{"formula": "wurtz-stannite Li2CdSnS4", "xc": "r2SCAN meta-GGA", "lowest optical phonon frequency at Γ (imaginary shown as negative) [cm⁻¹]": 43.64, "⟨ε∞⟩": 4.583, "zero-frequency electronic refractive index (directional average)": 2.141}
{"formula": "ordered InAl0.5Ga0.5O3", "sg": "R3, rhombohedral", "xc": "DFT (PBE)", "lowest optical phonon frequency at Γ (imaginary shown as negative) [cm⁻¹]": 134.7, "⟨ε∞⟩": 4.497, "zero-frequency electronic refractive index (directional average)": 2.121}
{"formula": "RbAuTe2", "sg": "P63/mmc, hexagonal", "xc": "MACE-MPA-0 (machine-learned potential)", "lowest optical phonon frequency at Γ (imaginary shown as negative) [cm⁻¹]": 20.77}
{"formula": "zinc-blende CdTe", "sg": "F-43m", "case": "+4.5% shear strain between [110] and [001]", "xc": "DFT (PBEsol)", "lowest optical phonon frequency at Γ (imaginary shown as negative) [cm⁻¹]": 140.5}
{"formula": "NbW2", "sg": "I4/mmm, tetragonal", "xc": "DFT (PBE)", "lowest optical phonon frequency at Γ (imaginary shown as negative) [cm⁻¹]": 154.0}
{"formula": "tetragonal PtS", "case": "(001) plane strained biaxially by +2%", "xc": "DFT (PBEsol)", "lowest optical phonon frequency at Γ (imaginary shown as negative) [cm⁻¹]": 106.7}
{"formula": "hexagonal CdS", "case": "+3% biaxial (0001) strain at constant perpendicular cell length", "xc": "DFT-LDA", "lowest optical phonon frequency at Γ (imaginary shown as negative) [cm⁻¹]": 47.15}
{"formula": "ordered Al0.5Ga0.5F3", "sg": "R-3, rhombohedral", "case": "(0001) plane strained biaxially by +1.5%", "xc": "DFT (PBE)", "lowest optical phonon frequency at Γ (imaginary shown as negative) [cm⁻¹]": 86.21, "⟨ε∞⟩": 2.084, "zero-frequency electronic refractive index (directional average)": 1.444, "birefringence (ne − no)": 0.000}
{"formula": "rock-salt BaSe", "case": "(001) plane strained biaxially by +0.75%", "xc": "DFT (PBEsol)", "lowest optical phonon frequency at Γ (imaginary shown as negative) [cm⁻¹]": 101.3, "⟨ε∞⟩": 5.534, "lab value": "unstrained BaSe (rock-salt, Fm-3m): electronic permittivity 4.9"}
{"formula": "Ta3Ge5", "sg": "P4/mmm", "xc": "PET-OMAD-S (machine-learned potential)", "lowest optical phonon frequency at Γ (imaginary shown as negative) [cm⁻¹]": -52.32}
{"formula": "PdTe2", "case": "nanosheet, +2% in-plane biaxial strain", "xc": "optB88-vdW", "lowest optical phonon frequency at Γ (imaginary shown as negative) [cm⁻¹]": 60.70}
{"formula": "PbSi5N8", "sg": "R-3m, rhombohedral", "case": "(0001) plane strained biaxially by +1.5%", "xc": "r2SCAN meta-GGA", "lowest optical phonon frequency at Γ (imaginary shown as negative) [cm⁻¹]": 125.1, "⟨ε∞⟩": 5.851}
{"formula": "hexagonal Gd2O3", "case": "-4.5% axial strain along [1-100] at fixed cross-section", "xc": "rigid-ion Morse (force field)", "lowest optical phonon frequency at Γ (imaginary shown as negative) [cm⁻¹]": 93.69}
{"formula": "ordered AlSe0.5S0.5", "case": "nanosheet, +2% in-plane biaxial strain", "xc": "r2SCAN meta-GGA", "lowest optical phonon frequency at Γ (imaginary shown as negative) [cm⁻¹]": 78.15}
{"formula": "ordered Hf0.5Zr0.5O2", "sg": "P-4m2, tetragonal", "case": "-1.5% axial strain along [001] at fixed cross-section", "xc": "PET-OMAD-S (machine-learned potential)", "lowest optical phonon frequency at Γ (imaginary shown as negative) [cm⁻¹]": 111.5}
{"formula": "B2 CoFe", "case": "(001) plane strained biaxially by -2.4%", "xc": "DFT (PBEsol)", "lowest optical phonon frequency at Γ (imaginary shown as negative) [cm⁻¹]": 255.2}